We ran LDA on Ruddlesden-Popper Sr₄Ti₃O₁₀ with 1 Ti replaced by Hf per 2 formula units (unstressed C2/m phase, ideal Ruddlesden-Popper setting with a ≤ b) (remark: not checked against measurements) and found that its unit cell parameter a is 3.868 angstrom, its b-axis length is 3.868 angstrom, its c is 28.063 angstrom, its V/Z is 209.91 Å3 and its average cation–anion–cation bond angle between linked octahedra is 172.3 °.
When wurtzite AlN co-doped with Ca (16.7% of cation sites) and V (8.33% of cation sites) (cell and ions relaxed to zero stress, single Al₃₆Ca₈V₄N₄₈ SQS cell) is calculated with LDA (remark: not checked against measurements), the a lattice parameter is 3.198 angstrom and the lattice parameter c is 5.047 angstrom.